{"formula": "Mn2RuO6", "sg": "P42/mnm", "xc": "r²SCAN", "volume [Å³ per atom]": 9.7}